First-principles data

crystal & symmetry & functional & result \\
\hline
GaSiTe & R3̄m & an optimally tuned hybrid (PBE-based, with a spin-orbit correction) & calculated band gap indirectness (E_dir − Eg) from the optimally tuned hybrid 0.47 eV \\
KCu₂VSe₄ & Ama2 & an optimally tuned hybrid (PBE-based, with a spin-orbit correction) & calculated band gap indirectness (E_dir − Eg) from the optimally tuned hybrid 0.04 eV \\
ordered Ba₀.₅Ca₀.₅ZrO₃ & Imm2 & an optimally tuned hybrid (PBE-based, with a spin-orbit correction) & calculated band gap indirectness (E_dir − Eg) from the optimally tuned hybrid 0.04 eV \\
Ag₂BeSiS₄ & I4̄ & an optimally tuned hybrid (PBE-based, with a spin-orbit correction) & calculated band gap indirectness (E_dir − Eg) from the optimally tuned hybrid 0.14 eV \\
ordered Mg₀.₅Hg₀.₅Se & I4̄2d & an optimally tuned hybrid (PBE-based, with a spin-orbit correction) & calculated band gap indirectness (E_dir − Eg) from the optimally tuned hybrid 0.00 eV \\
RbMgSbO₄·6H₂O & Pmn2₁ & an optimally tuned hybrid (PBE-based, with a spin-orbit correction) & calculated band gap indirectness (E_dir − Eg) from the optimally tuned hybrid 0.03 eV \\
ZnBeTe₂ & P4̄m2 & an optimally tuned hybrid (PBE-based, with a spin-orbit correction) & calculated band gap indirectness (E_dir − Eg) from the optimally tuned hybrid 0.25 eV \\
In7Te10 & R32 & an optimally tuned hybrid (PBE-based, with a spin-orbit correction) & calculated band gap indirectness (E_dir − Eg) from the optimally tuned hybrid 0.00 eV \\
chalcopyrite CdSiP₂ & - & an optimally tuned hybrid (PBE-based, with a spin-orbit correction) & calculated band gap indirectness (E_dir − Eg) from the optimally tuned hybrid 0.00 eV \\
LiCd₂InTe₄ & I4̄2m & an optimally tuned hybrid (PBE-based, with a spin-orbit correction) & calculated band gap indirectness (E_dir − Eg) from the optimally tuned hybrid 0.00 eV \\
orthorhombic La₂TiO₅ & - & an optimally tuned hybrid (PBE-based, with a spin-orbit correction) & calculated band gap indirectness (E_dir − Eg) from the optimally tuned hybrid 0.14 eV \\
cadmoindite (CdIn₂S₄) & - & an optimally tuned hybrid (PBE-based, with a spin-orbit correction) & calculated band gap indirectness (E_dir − Eg) from the optimally tuned hybrid 0.12 eV \\
Ga2GeTe & I-42d & an optimally tuned hybrid (PBE-based, with a spin-orbit correction) & calculated band gap indirectness (E_dir − Eg) from the optimally tuned hybrid 0.00 eV \\
Bi₆TeO₁₂ & R3̄ & an optimally tuned hybrid (PBE-based, with a spin-orbit correction) & calculated band gap indirectness (E_dir − Eg) from the optimally tuned hybrid 0.27 eV \\
MgAlH5 & C2221 & an optimally tuned hybrid (PBE-based) & calculated band gap indirectness (E_dir − Eg) from the optimally tuned hybrid 0.22 eV; optimally tuned short-range exact-exchange fraction 43.5 %; Wannier function spread (tuning orbital) 1.18 Å² \\
K₂NaAlAs₂ & Ibam & an optimally tuned hybrid (PBE-based, with a spin-orbit correction) & calculated band gap indirectness (E_dir − Eg) from the optimally tuned hybrid 0.14 eV \\
BiCdO2Cl & P21/m & an optimally tuned hybrid (PBE-based, with a spin-orbit correction) & calculated band gap indirectness (E_dir − Eg) from the optimally tuned hybrid 0.14 eV \\
Ga₂SiTe & I4̄2d & an optimally tuned hybrid (PBE-based, with a spin-orbit correction) & calculated band gap indirectness (E_dir − Eg) from the optimally tuned hybrid 0.17 eV \\
Al₂Si₂O₇ & C2/c & an optimally tuned hybrid (PBE-based) & calculated band gap indirectness (E_dir − Eg) from the optimally tuned hybrid 0.00 eV; optimally tuned short-range exact-exchange fraction 38.1 %; Wannier function spread (tuning orbital) 0.81 Å² \\
SrZnO2 & Pnma & an optimally tuned hybrid (PBE-based, with a spin-orbit correction) & calculated band gap indirectness (E_dir − Eg) from the optimally tuned hybrid 0.00 eV \\
chalcopyrite CuBS₂ & - & an optimally tuned hybrid (PBE-based, with a spin-orbit correction) & calculated band gap indirectness (E_dir − Eg) from the optimally tuned hybrid 0.00 eV \\
Ruddlesden–Popper Ba₃Zr₂O₇ & - & an optimally tuned hybrid (PBE-based, with a spin-orbit correction) & calculated band gap indirectness (E_dir − Eg) from the optimally tuned hybrid 0.12 eV \\
AgZn3GaS5 & P1 & an optimally tuned hybrid (PBE-based, with a spin-orbit correction) & calculated band gap indirectness (E_dir − Eg) from the optimally tuned hybrid 0.00 eV \\
MgTiF6 & R-3 & an optimally tuned hybrid (PBE-based) & calculated band gap indirectness (E_dir − Eg) from the optimally tuned hybrid 0.03 eV; optimally tuned short-range exact-exchange fraction 42.6 %; Wannier function spread (tuning orbital) 0.58 Å² \\
Y₃CuGeSe₇ & P6₃ & an optimally tuned hybrid (PBE-based, with a spin-orbit correction) & calculated band gap indirectness (E_dir − Eg) from the optimally tuned hybrid 0.01 eV \\
Sr4SeS3 & C2/m & an optimally tuned hybrid (PBE-based, with a spin-orbit correction) & calculated band gap indirectness (E_dir − Eg) from the optimally tuned hybrid 0.41 eV \\
Ca3GaAs3 & Pnma & an optimally tuned hybrid (PBE-based, with a spin-orbit correction) & calculated band gap indirectness (E_dir − Eg) from the optimally tuned hybrid 0.00 eV \\
chalcopyrite AgAlSe₂ & I4̄2d & an optimally tuned hybrid (PBE-based, with a spin-orbit correction) & calculated band gap indirectness (E_dir − Eg) from the optimally tuned hybrid 0.00 eV \\
chalcopyrite AgGaSe₂ & - & an optimally tuned hybrid (PBE-based, with a spin-orbit correction) & calculated band gap indirectness (E_dir − Eg) from the optimally tuned hybrid 0.00 eV \\
Pb₂B₂O₅ & P1 & an optimally tuned hybrid (PBE-based, with a spin-orbit correction) & calculated band gap indirectness (E_dir − Eg) from the optimally tuned hybrid 0.13 eV \\
orthorhombic SiAs₂ & - & an optimally tuned hybrid (PBE-based, with a spin-orbit correction) & calculated band gap indirectness (E_dir − Eg) from the optimally tuned hybrid 0.15 eV \\
Ba3TiO5 & I4/mcm & an optimally tuned hybrid (PBE-based, with a spin-orbit correction) & calculated band gap indirectness (E_dir − Eg) from the optimally tuned hybrid 0.01 eV \\